DFT results

formula  space group  theory  remark  result
SnICl  Pnma  HSE06+D3  -  volume 29.8 Å³ per atom
TiSn2O4  P42/mbc  HSE06 hybrid DFT  -  volume 15.4 Å³ per atom
CuGaOS  P2₁/c  HSE06 hybrid DFT  -  calculated least direct gap 1.16 eV; calculated band gap with spin-orbit coupling 1.16 eV; density 4.39 g/cm³; energy above competing phases 56 meV/atom
MnFe₄NiAl₄  R3m  r2SCAN meta-GGA  -  largest atomic moment 3.22 μB; magnetisation 0.00 T; size of the spin polarisation at Fermi level 0.00 %; lead of parallel spins over the best other order -31.3 meV per magnetic atom
Ca47Sc2Al17  P1  r2SCAN meta-GGA  -  largest atomic moment 0.88 μB; magnetisation 0.00 T; size of the spin polarisation at Fermi level 0.00 %; lead of parallel spins over the best other order -17 meV per magnetic atom
SnWO₄  P2₁/c  r2SCAN meta-GGA  -  static dielectric constant 29.7
RbFe12Co14Ga4  P4/mmm  r2SCAN meta-GGA  the magnetic order is undecided  largest atomic moment 3.10 μB; magnetisation 1.69 T; size of the spin polarisation at Fermi level 2 %; lead of parallel spins over the best other order 0.0 meV per magnetic atom
Y₂Nb₃Ge₄  Pnma  r2SCAN meta-GGA  -  net magnetic moment 0.00 μB per atom